DFT results

Sn2S2SeTe (space group P3m1), P3m1 order with 10% unlike pairs by PBE+D3(BJ) -> formation energy -0.34 eV per atom